DFT results

the aqueous cleavage of the Si-N bond of SiF3-N(SiH3)2 (a cluster model of silicon nitride) by water, 3 further explicit waters, in pure water, associative path / PBE0-D3(BJ)/SMD//B3LYP-D4 (remark: this method missed its lab check; no saddle was found, so a constrained structure stands in for it) / activation free energy ΔG‡ from the isolated reactants to TS1 at 25 °C (H transfer with formation of the Si-O bond): 36.0 kJ mol⁻¹
trimethylsilyl-passivated SiO₂ (101) surface (α-cristobalite model) with 2.4 ≡Si-O-SiMe3 and 2.4 OH per nm², etch step (*O)Si(CH3)3 + HF(g) → (*O)SiF(CH3)2 + CH4(g) (HF replacing CH3), 1.63 nm² slab cell / r²SCAN+rVV10 / zero-point correction to the activation barrier from the adsorbed state: -0.07 eV / zero-point vibrational energy correction to the TS energy, with separated reactants as the zero of energy: 0.01 eV / ZPVE correction to the adsorption energy before reaction: 0.08 eV / ZPE(separated products) − ZPE(separated reactants): 0.03 eV
InCl3 adsorbed on β-Si3N4(0001) with 6.0 NH2 and 6.0 NH per nm², coverage 0.67 per nm², intact / r²SCAN+rVV10 / surface distortion energy: 0.58 eV / adsorbate deformation energy: 0.35 eV / interaction energy between the deformed adsorbate and the deformed surface: -2.96 eV / dispersion component of the adsorption energy from the nonlocal correlation functional: -0.33 eV / zero-point energy change upon adsorption (ΔZPE): 0.02 eV / maximum harmonic frequency of the adsorbate: 351 1/cm
loss of one N(CH₃)₂ ligand from Al(N(CH₃)₂)3F* to form Al(N(CH₃)₂)2F* + N(CH₃)₂* on the Al-terminated RuAl(100) facet / rev-vdW-DF2 / d(Al–N) at the transition state for the bond being cleaved: 2.81 Å / ν_imag of the transition state (magnitude, slab frozen): 53 1/cm / net charge on the adsorbate at the saddle point (Bader partitioning): -1.47 e / change in forward activation energy on including zero-point energy: -0.07 eV